Simulation summary

A neutral tungsten monovacancy (site 5 of 5) in CrW5N6 (P3m1) (48-atom cell) was studied in HISS (remark: doubtful), where its net spin magnetic moment per cell equals 9.007 Bohr magnetons.